Computed values

Task: estimate the DFT (PBEsol) result for titanium orthosilicate (space group F-43m) (under an applied pressure of 2 GPa).
Answer: static relative permittivity 4.8
In experiments on Ti0.5Si0.5O2 (alloy), the static permittivity is 23 (sol-gel film calcined at 600 C, 0.5 kHz to 13 MHz, approximate).

Q: What does DFT-LDA give for CsZnF3 (space group Pm-3m)?
A: The static relative permittivity is 8.6.